formula; symmetry; case; functional; remark; result
vacancy-compensated ZB AlN (4.17% of cation sites and 4.17% of N sites vacant); -; supercell of Al46N46, σ_ij = 0 for all components; HSE06 on r²SCAN+rVV10 geometries; not checked against measurements; "highest filled level relative to the wurtzite phase's (aligned at the anions) 0.52 eV; lowest empty level relative to the wurtzite phase's (aligned at the anions) -0.65 eV"
bare (001) surface of C54-TiSi2; -; Cl atom (bonded to Ti of the surface) of reacted TaCl5 (split into Cl4Ta (on Si and Ti) and Cl (on Ti)), adsorption density 0.64 nm⁻²; PBEsol ΔSCF on r²SCAN+rVV10 geometries; "its lab check passed, but had no case like this; the thin slab distorts; the surface is metastable, as it has a lower form; other products may be lower"; core-level Cl 2p3/2 binding energy (from the Fermi level, calibrated to one measured line) 198.13 eV
SiH2(NEt2)2 adsorbed on bare Si(100), with buckled dimers (p(2×2)); -; adsorbed as the whole molecule, 0.42 per square nanometre; RPBE-D3//r²SCAN+rVV10; "the same calculation in r2SCAN+rVV10 missed its lab check; partly dissociated, with a bond stretched by over 18%; at best metastable, as a reacted form is lower in r2SCAN+rVV10"; adsorption energy (negative if bound) -2.05 eV
Al substituting for Co at the symmetric Σ3 [1-10] tilt grain boundary with (112) boundary plane in fluorite CoSi2; -; most open Co substitutional site, solute coverage 1/1.04 nm⁻²; r2SCAN meta-GGA; not checked against measurements; segregation energy from a substitutional site in bulk CoSi2 (negative if bound) -0.31 eV
TaAs; I4_1md; self-supporting film (orientation (100), thickness 1.21 nm), 7 ML, T = 300 K, I ∥ [001]; RPBE on rescaled r²SCAN geometries; "not checked against measurements; functionals differ widely on its moments"; "ballistic conductance per width 1.75 G₀/nm; ballistic conductance per cross-sectional area 0.111 ×10¹⁵ S/m²; ratio to the bulk's ballistic conductance per area 5.81; ratio to the bulk's conductivity (at the same constant relaxation time) 3.54; share of the ballistic conductance in the majority spin channel 50 %"
4H-SiC; P63mc; interstitial Ti, net spin 1 μB at charge +3 and 2 μB at charge +2; DD-r²SCAN; -; "mass-weighted displacement ΔQ between the charge states (+3/+2) 1.04 amu^½ Å; largest displacement of an atom between the charge states (+3/+2) 0.11 Å"
amorphous In2O3; -; hydroxyl's O at an O vacancy holding two H (charge +2); LAK ΔSCF on r²SCAN geometries; "a learned potential made the glass; without the cell's charged background, about 0.2 eV higher per unit of positive charge"; "core-level O 1s binding-energy shift (relative to its element's mean in the defect-free film, mean over 4 sites) 2.29 eV; core-level O 1s binding-energy shift (relative to its element's mean in the defect-free film, lowest of 4 sites) 1.93 eV; core-level O 1s binding-energy shift (relative to its element's mean in the defect-free film, highest of 4 sites) 2.79 eV"
a free-standing (110) film of 7 cation layers cut from zinc blende (F-43m) GaN; -; indexed on a 4.5 × 4.5 × 4.5 Å cell, bare; r²SCAN+rVV10; this method missed its lab check; "change from the bulk in the spacing between cation layers 1 and 2 (counted from the surface, mean of both faces) -15.7 %; change from the bulk in the spacing between cation layers 2 and 3 (counted from the surface, mean of both faces) 3.7 %; change from the bulk in the spacing between cation layers 3 and 4 (counted from the surface, mean of both faces) -0.9 %"
amorphous SiO2 surface with an OH density of 4.1 nm⁻²; -; reaction MoCl5 → MoCl4* + Cl*, 1.45 nm² of surface per supercell; HSE06-D3(BJ)//r²SCAN+rVV10; "not checked against measurements; one patch of a glass that a learned potential made; the slab has a lower form"; reaction energy (from the separated reactants to the adsorbed products) -1.24 eV
amorphous oxide with a metal composition of In:Ga:Zn = 2:2:1; -; O atom (neighbours Ga at 1.84 Å (which has 4 O), In at 2.11 Å (5 O), In at 2.16 Å (5 O)), defect-free quenched configuration #4; LAK ΔSCF on r²SCAN geometries; "not checked against measurements; a learned potential made the glass"; core-level O 1s binding-energy shift (relative to its element's mean in the defect-free film) -0.10 eV
Cu(CH3N(CH3)CH2CH(CH2)O) adsorbed on Al-terminated θ-CuAl2(001); -; -; rev-vdW-DF2; -; "Cu-N bond length within the adsorbate 2.07 Å; longest C-N bond length within the adsorbate 1.50 Å"
zincblende Ge0.5Si0.5; F-43m; Zn_i defect, ordered model, charge q = 0, n_def = 1×10²⁰ cm⁻³; r²SCAN + T-matrix and Boltzmann transport; "this method missed its lab check; the real, disordered material conducts heat much less well"; "lattice thermal conductivity at 300 K (free paths limited by boundaries to 20 nm) 7.73 W/(m K); lattice thermal conductivity at 300 K (free paths limited by boundaries to 100 nm) 15.4 W/(m K); lattice thermal conductivity at 300 K (free paths limited by boundaries to 1000 nm) 27.1 W/(m K)"
amorphous SiCN:H with a hydrogen content of 39 at.% (simulation cell Si36N22C28H54); -; reaction Si-H + CH3OH → Si-OCH3 + H2 of one molecule with one Si-H bond, at one 1.5 Å bond picked for a low transition state, with the attacked Si bonded to 2 H, 1 N and 1 C, and the leaving H to 1 Si, at the transition state; r²SCAN+rVV10; the glass is a bond-switching model; "imaginary wavenumber with the rest of the glass held still 945 cm-1; distance from the attacked Si to the leaving H 1.82 Å; distance from the attacked Si to the molecule's O 1.86 Å; distance from the molecule's O to the transferred H 1.10 Å; distance from the leaving H to the transferred H 1.18 Å"
Ru in place of one Si atom 3.2 Å below the Si-terminated Mo3Si(110) surface; -; -; BEEF-vdW on rescaled rev-vdW-DF2 geometries; the same calculation in rev-vdW-DF2 missed its lab check on pure metals; substitution energy (Ru taken from solid Ru, Si returned to solid Si) 1.76 eV
m-ZrO2; -; Cl_O–H_i, defect charge +2, O site with CN = 3, C1 point symmetry; PBEsol at r²SCAN's lattice; -; "bond length H-O (at the defect) 0.993 Å; distance H···O (to the nearest acceptor that the defect's H faces) 1.903 Å"
oxygen vacancy in amorphous In–Zn–O (In:Zn = 1:3); -; 153-atom supercell, sample 4; r2SCAN meta-GGA; "a learned potential made the glass; not checked against measurements; the RPA puts such levels lower in energy"; transition level below conduction band (+2/0, between each charge's most stable site) -0.49 eV